{"formula": "BeZnGe2As4 (101) surface", "sg": "No. 121", "case": "outermost layer a half layer of Zn, subsurface As", "xc": "r2SCAN", "tensile surface stress averaged over directions [N/m]": 1.5}
{"formula": "TlAgO2 (10-11) surface", "sg": "No. 166", "case": "outermost layer a half layer of Ag, subsurface O", "xc": "r2SCAN", "tensile surface stress averaged over directions [N/m]": 0.5}